Computed values

With DFT (r2SCAN), we obtain for Na4Ag2BrCl5 (Cmmm, #65) an average ε∞ of 3.142 and a directionally averaged long-wavelength refractive index of 1.772.
Calculations on NaAsS2 (Cc, #9) with DFT (r2SCAN) yield an average ε∞ of 5.085 and a directionally averaged long-wavelength refractive index of 2.255.
Calculations on V2MoO8 (Cmm2, #35) (uniaxially strained by +1% along [100]) with DFT (PBEsol) (remark: doubtful) yield an average ε∞ of 6.538 and a directionally averaged long-wavelength refractive index of 2.557.
Calculations on Na3Ca3P2Sb (P-62m, #189) with r²SCAN+D4 (remark: doubtful) yield an average ε∞ of 7.516 and a directionally averaged long-wavelength refractive index of 2.741.
Calculations on MgCd4SSe4 (Imm2, #44) with DFT (PBEsol) (remark: doubtful) yield an average ε∞ of 6.904, a direction-averaged lattice contribution to the thermal conductivity at 300 K of 4.867 W/mK, a directionally averaged lattice thermal conductivity at 300 K without isotope scattering of 4.951 W/mK and a directionally averaged long-wavelength refractive index of 2.627.
Calculations on ScAl2BN4 (Pm, #6) with AM05 yield an average ε∞ of 5.764 and a directionally averaged long-wavelength refractive index of 2.401.
With DFT (r2SCAN), we obtain for In2GaAlP4 (I-4, #82) an average ε∞ of 8.948 and a directionally averaged long-wavelength refractive index of 2.991.
Calculations on Ba2Y2Ag2S2TeSe3 (Cm, #8) with DFT (PBEsol) yield an average ε∞ of 7.917 and a directionally averaged long-wavelength refractive index of 2.814.